Simulation summary

amorphous HfO₂ surface with an OH density of 6.7 nm⁻², inhibitor layer of 1-hexyne (bound by BuCCH + OH* → C6H9* + H2O), 1.19 nm² cell, 0.8 molecules per nm²; r2SCAN+rVV10 (remark: one patch of a glass that a learned potential made); top of the occupied states of the slab on the absolute (vacuum) energy scale -5.82 eV; E_LUMO of the slab relative to E_vac -1.52 eV
Y–Sc co-doped polar o-phase Hf₀.₅Zr₀.₅O₂ (Pca2_1) with Y on 6.25% and Sc on 6.25% of cation sites, compensated by vacancies on 3.12% of O sites, stress-free, one quasi-random Hf14Zr14Y2Sc2O62 cell, single domain, axis 1 the long one and 3 along the polarization as counted from fluorite; DFT-PBEsol (remark: not checked against measurements; the polar phase is strongly distorted); e31 4.02 C/m2; e32 -0.50 C/m2; e15 0.31 C/m2; e24 1.50 C/m2
complexation equilibrium [Zn(H₂O)₆]²⁺ + C₂H₄NO₂⁻ ⇌ [Zn(C₂H₄NO₂)(H₂O)₄]⁺ + 2 H₂O in water, ligand, in any protonation state: glycinate; r2SCAN-D4/SMD//B3LYP-D4 with no outer waters (remark: the same calculation in ωB97M-V/SMD missed its lab check; the method's mean absolute error on like measurements is 8.8 log units); common logarithm of the equilibrium binding constant at 25 °C 12.6
anatase titanium dioxide (space group I4₁/amd, #141), scandium substitutional on titanium; DD-RSH-CAM; nearest-neighbor Sc-O distance (charge state -1) 2.04 Å; displacement of Sc from the lattice site in charge state -1 0.00 Å
amorphous In-Ga-Zn-O (In:Ga:Zn = 4:2:3), O atom (bonded to 2 In and 1 Ga; to 3 In and 1 Ga without the defect; 3.26 Å from the defect) at interstitial H (charge -1; as a hydroxyl; nearest metals In at 2.6 Å, In at 2.7 Å, In at 3.0 Å, Zn at 3.0 Å and In at 3.2 Å); LAK on r2SCAN geometries (remark: such values missed their lab check; a learned potential made the glass; metals trap two of the electrons, and in HSE06 such forms are almost never as stable as charge +1); ¹⁷O quadrupole coupling constant (C_Q) 4.72 MHz
clean Si(100)-p(2×2) with buckled dimers, C atom (bonded to 3 H and C; one of 2 alike) of intact adsorbed acetone, coverage 0.85 per nm²; r2SCAN on r2SCAN+rVV10 geometries; ground-state Bader charge of C -0.06 e; Bader charge of C with the core hole (hole charge included) -1.11 e; ΔN_Bader of the adsorbate (core-hole state minus ground state, overestimates charge transfer) 0.26
43° asymmetric boundary in hcp ruthenium where an (6̄ 4 2 11) plane meets an (3 2̄ 1̄ 1̄) plane; DFT (r2SCAN); largest void radius, taken to atomic centers with no atomic radius subtracted 2.16 Å
the reaction SiI2* → SiI* + I* on Si-terminated IrSi(011) (axes b < a < c); harmonic transition-state theory on optB88-vdW//rev-vdW-DF2 (remark: the same calculation in rev-vdW-DF2 missed its lab check on barriers; an adsorbate has partly split); log10 kb (s⁻¹ per site, unit coverages) at 300 °C 9.5
beta-gallium oxide, manganese substitutional on gallium, charge 0, spin 2, on the Ga site with 6 O at a mean 2.00 Å, about C1 symmetry, nucleus: O with 2 Ga at 1.81 to 1.90 Å and 1 Mn at 2.07 Å, 2.07 Å from the atom with the most spin; r2SCAN on HSE06 geometries (remark: in a test radical the isotropic part was over 25% off the all-electron value); ¹⁷O Fermi contact term -18.9 MHz; ¹⁷O dipolar hyperfine coupling T (A∥ = a_iso + 2T) -2.48 MHz
alumina (space group R3̄c, #167), corundum-type structure, in shear on (01-12) along [01-1-1], other stresses relaxed; DFT (r2SCAN); lowest phonon frequency on a small supercell's q-grid at shear strain γ = 24.5% (zone-center acoustic modes omitted, negative for an unstable mode) 5.12 THz
gas-phase dissociation SnH(OMe)⁻ → Sn(OMe)⁻ + H; ωB97M-V//ωB97X-D3(BJ) (remark: not checked against measurements); dissociation energy at 0 K 2.67 eV
gaseous SnMe(NMe2), name: (dimethylamido)(methyl)tin; PBE0-D3(BJ)//ωB97X-D3(BJ) (remark: not checked against measurements); first vertical ionization energy 7.90 eV; IE_ad 7.36 eV; vertical electron affinity (VEA) 0.27 eV; electron affinity E(optimized neutral) − E(optimized anion) 0.48 eV; anion vertical electron detachment energy (VEDE) 0.71 eV
low-density a-InGaZnO₄ (ρ = 5.24 g/cm³), Ga atom (bonded to 4 O; 3.81 Å from the defect) at an O vacancy (charge +2; the missing O was bonded to 1 In, 1 Ga and 1 Zn; nearest metals In at 1.8 Å, Zn at 2.1 Å, Ga at 2.5 Å, Zn at 2.8 Å and Zn at 3.1 Å); HSE06 on r2SCAN geometries (remark: such values missed their lab check; a learned potential made the glass; includes a lasting rearrangement of the glass); quadrupole interaction constant C_Q of the ⁷¹Ga nucleus 23.3 MHz
gaseous HfOI2, name: diiodooxohafnium; r2SCAN-D4//ωB97X-D3(BJ) (remark: not checked against measurements; probably a little low, as the bonds to iodine come out too short); vertical electron affinity (VEA) 2.26 eV; anion vertical electron detachment energy (VEDE) 2.46 eV
gas-phase reaction C6H5NH2 + cyclo[NHSiH2NHSiH2] → C6H5NHSiH2NHSiH2NH2, second reactant: a molecular model of a silazane ring of two Si; surface modeled: silicon nitride; transition-state theory with Eckart tunneling on PBE0-D3(BJ)//ωB97X-D3(BJ) (remark: not checked against measurements; a structure keeps a stray imaginary mode); log10 of the high-pressure-limit rate constant (cm³ molecule⁻¹ s⁻¹) at 100 °C -23.0; log10 of the high-pressure-limit rate constant (cm³ molecule⁻¹ s⁻¹) at 200 °C -21.4; log10 of the high-pressure-limit rate constant (cm³ molecule⁻¹ s⁻¹) at 300 °C -20.4; log10 of the high-pressure-limit rate constant (cm³ molecule⁻¹ s⁻¹) at 400 °C -19.7
zinc blende Ge₀.₅Si₀.₅, vanadium substitutional on silicon, ordered model, charge -1, 2 unpaired electrons, no free-carrier scattering, 1e20 defects/cm³; HSE06 (partly with r2SCAN force constants) + T-matrix and Boltzmann transport (remark: the same calculation in r2SCAN missed its lab check on dopants that give free carriers; leaves out scattering by the defect's spin or reorientation; from a small supercell, whose images affect the defect strongly; the real, disordered material conducts heat much less well); average phonon-defect relaxation rate 1/τ at 0.5 THz, mass mismatch only 0.00094 ns⁻¹; average phonon-defect relaxation rate 1/τ at 1 THz, mass mismatch only 0.016 ns⁻¹; average phonon-defect relaxation rate 1/τ at 1.5 THz, mass mismatch only 0.10 ns⁻¹; average phonon-defect relaxation rate 1/τ at 2 THz, mass mismatch only 0.46 ns⁻¹; average phonon-defect relaxation rate 1/τ at 3 THz, mass mismatch only 5.9 ns⁻¹; average phonon-defect relaxation rate 1/τ at 4 THz, mass mismatch only 4.0 ns⁻¹
orthorhombic antipolar HfO₂ (space group No. 61, Pbca) containing yttrium on 12.5% and niobium on 12.5% of its cation sites, stress-free, one quasi-random Hf24Y4Nb4O64 cell; DFT (LDA) (remark: not checked against measurements); shortest axis of the pseudocubic unit cell 4.969 Å; bpc (apc ≤ bpc ≤ cpc) 5.024 Å; longest cell edge in the pseudocubic setting 5.188 Å
Ti at the coincidence interface of Ir(111) with Ti-terminated TiN(111), one solute atom per 1.02 nm², matched at 16:13 surface cells, rotated by 13.9°, TiN strained by 0.8% and 0.8%; DFT (r2SCAN) (remark: this method missed its lab check; an idealized interface, with no sites tried inside the TiN; the conductor would break within itself first); ΔW_sep per solute atom (Rice-Wang), solute on the Ir fracture surface, negative for embrittlement -0.49 eV; areal change in interface separation energy caused by the solute, solute left on the Ir surface -0.08 J m⁻²
gas-phase negative-ion formation process InI + e⁻ → I + In⁻; B2GP-PLYP-D3(BJ)//ωB97X-D3(BJ) (remark: not checked against measurements; an atom's spin-orbit lowering may be too small); thermochemical onset at 0 K 3.08 eV
silicon carbide (space group P6₃mc, #186), one Ti atom in place of Si at a (4,4) stacking fault (quadruple Shockley type) on the (0001) plane, 4H polytype, Zhdanov numbers counted towards the Si face, charge 0, relative to its cubic site in the bulk; r2SCAN (VASP) (remark: not checked against measurements); relative defect energy ΔE at a hexagonal (h) site 0.9 Å from the fault mid-plane towards the anion-polar face 0.103 eV; site energy ΔE in a cubic stacking environment, 1.6 Å from the centre of the planar defect towards the cation-terminated face 0.007 eV; site energy at 3.5 Å from the fault center toward the anion face (cubic stacking) 0.088 eV; site energy ΔE in a cubic stacking environment, 4.1 Å from the centre of the planar defect towards the cation-terminated face 0.102 eV; segregation energy in a hexagonally stacked layer 14.2 Å from the fault centre towards the cation face 0.110 eV
gaseous Ti(allyl)Cl3⁺, doublet, rearranged, cation of: (allyl)trichlorotitanium; ωB97X-D3(BJ); Hirshfeld atomic charge of Ti 0.48 e; least positive Hirshfeld partial charge among the chlorine atoms -0.08 e; highest Hirshfeld charge on any Cl atom 0.19 e; Hirshfeld Nα − Nβ for the Ti atom 0.91; lowest Hirshfeld spin population (Nα − Nβ) on one Cl atom 0.00; highest Cl Hirshfeld spin population 0.02
gas-phase dissociative electron attachment e⁻ + AlMe(NHMe) → AlMe + NHMe⁻; CCSD(T)//ωB97X-D3(BJ) (remark: not checked against measurements); thermochemical onset at 0 K 2.22 eV
interstitial C at the (211) twin boundary in θ-CuAl2, 1.36 solute atoms per nm²; r2SCAN + Landauer transport (remark: this method missed its lab check on pure metals' clean boundaries; may include another fault beside the boundary; may not be converged); segregation-induced change in GB specific resistance 0.109 fΩ m²; specific resistance 1.02 fΩ m²; mean electron reflection probability 49.3 %; conductance per area from the Landauer formula 0.4824 ×10¹⁵ S/m²
ordered In₀.₁₂₅Al₀.₈₇₅N (space group Cm, #8), lanthanum substitutional on indium, an ordered alloy, with the pure elements as reservoirs; rev-vdW-DF2 with HSE06 band edges (remark: not checked against measurements); formation energy with the Fermi level at midgap -0.09 eV; lowest-formation-energy charge state at midgap 0.00 e
Cu(111) (clean surface), reaction [C2H5O]* + Ru(EtCp)2 → EtCp* + [C2H5O]Ru(EtCp) (Ru(EtCp)2 = bis(ethylcyclopentadienyl)ruthenium) at a full inhibitor layer of ethanol (bound by EtOH → C2H5O* + ½ H2; 4.7 per nm²), 1.48 nm² cell; optB88-vdW//r2SCAN+rVV10 (remark: not checked against measurements; from a constrained structure, not a true saddle); ETS − E(separated reactants) 1.44 eV; activation barrier relative to the adsorbed state 2.19 eV
an isolated pair of neutral Zn and Ta atoms, lowest electronic state found, spin-unrestricted; scalar-relativistic r2SCAN; number of spin-up minus spin-down electrons with the atoms 0.8 Å apart 3; number of spin-up minus spin-down electrons with the atoms 0.9 Å apart 5; number of spin-up minus spin-down electrons with the atoms 1 Å apart 5; number of spin-up minus spin-down electrons with the atoms 1.1 Å apart 5; number of spin-up minus spin-down electrons with the atoms 1.2 Å apart 5; number of spin-up minus spin-down electrons with the atoms 1.3 Å apart 5
Cl/Ge(111) at a coverage of one Cl on every top-layer Ge atom, etch step (*Ge)3GeCl + HF(g) → (*Ge)3GeF + HCl(g) (HF replacing Cl), 1.25 nm² cell; r2SCAN+rVV10; μ⊥(TS) − μ⊥(initial surface) per cell, positive toward the vacuum 0.02 e Å; Hirshfeld partial charge on the reacting germanium in the transition state 0.17 e; Hirshfeld partial charge on the reacting chlorine in the transition state -0.08 e; Hirshfeld partial charge on the reacting fluorine in the transition state -0.17 e; Hirshfeld partial charge on the reacting hydrogen in the transition state 0.08 e; Δμ per cell along the outward normal (final minus initial surface, any gaseous product removed) -0.06 e Å
amorphous In-Zn oxide (In:Zn = 1:5), O atom (bonded to 1 In and 3 Zn at 1.99 to 2.16 Å), defect-free, quenched sample 1; LAK on r2SCAN geometries (remark: such values missed their lab check; a learned potential made the glass); ¹⁷O quadrupole coupling constant (C_Q) 3.86 MHz
amorphous In-Ga-Zn-O (In:Ga:Zn = 5:1:6), O atom (neighbours Ga at 1.84 Å (which has 4 O), In at 2.21 Å (6 O), In at 2.36 Å (5 O)), defect-free, quenched sample 3, 1 eV broadening, energy scale calibrated to ZnO's measured peak; r2SCAN with half a core hole (remark: not checked against measurements; a learned potential made the glass); O K-edge absorption intensity at the top of peak 1 of 3 (as a cross section) 0.98 Mb; O K-edge XAS intensity at the top of peak 2 of 3 (as a cross section) 1.02 Mb; photoabsorption cross-section σ at the 3rd of 3 O K-edge peaks 0.75 Mb
gallium nitride, sodium substitutional on gallium, charge +1, spin 3/2, about C3v symmetry; DD-PBE0 on HSE06 geometries; total spin-up minus spin-down population of the Ga atoms -0.06 electrons; total spin-up minus spin-down population of the N atoms 2.99 electrons; total spin-up minus spin-down population of the Na atoms 0.07 electrons
titanium nitride (space group Fm3̄m, #225), I bound to the N vacancy; PBEsol on rescaled r2SCAN geometries (remark: not checked against measurements; the small cell strains the interstitial, raising its energy; the small cell strains the trapped impurity, raising its energy); common logarithm of the vacancy content per matrix atom that puts half of the I in I–vacancy complexes at 100 °C -83.6; common logarithm of the vacancy content per matrix atom that puts half of the I in I–vacancy complexes at 400 °C -45.9; common logarithm of the vacancy content per matrix atom that puts half of the I in I–vacancy complexes at 800 °C -28.5
Al₂O₃/Ge(001) interface with a nearby oxygen vacancy, 3.5 Å into the amorphous Al2O3 from interface 1, the upper (001) face of Ge against Al2O3, at a site bonded to 3 Al, Fermi level at the VBM of Ge, against O2 molecules; HISS (remark: one site in one model; not checked against measurements); formation energy of the defect with charge q = +1 5.96 eV; formation energy of the defect with charge q = 0 6.87 eV